Computed values

Calculations on W2MoO9 [Cmmm] with DFT-LDA yield a lowest optical phonon frequency at Γ (imaginary shown as negative) of -336.9 1/cm.

Calculations on hcp Ni [P63/mmc] (+1.6% uniaxial strain along [1-100]) with DFT (PBEsol) yield a lowest optical phonon frequency at Γ (imaginary shown as negative) of 142.2 1/cm.

Calculations on Ag2LiSb [Fm-3m, no. 225] with PBE+D3 yield a lowest optical phonon frequency at Γ (imaginary shown as negative) of 83.10 1/cm.

With GFN1-xTB (tight binding), we obtain for Ga5PAs4 [R3m] a lowest optical phonon frequency at Γ (imaginary shown as negative) of 37.89 1/cm.

Calculations on Pb7Sn [P3m1, no. 156] with DFT (PBE) yield a lowest optical phonon frequency at Γ (imaginary shown as negative) of 12.46 1/cm.

With DFT (PBEsol), we obtain for β-Ge3N4 [P6_3/m, no. 176] a lowest optical phonon frequency at Γ (imaginary shown as negative) of 104.9 1/cm and a mean high-frequency relative permittivity of 5.185.

Calculations on Fe4Pd [Fmmm, no. 69] with MACE-MPA-0 (machine-learned potential) yield a lowest optical phonon frequency at Γ (imaginary shown as negative) of 19.79 1/cm.

Calculations on brookite O2Ti [Pbca, no. 61] (+3% biaxial strain in the (100) plane) with SevenNet-0 (machine-learned potential) yield a lowest optical phonon frequency at Γ (imaginary shown as negative) of 80.93 1/cm.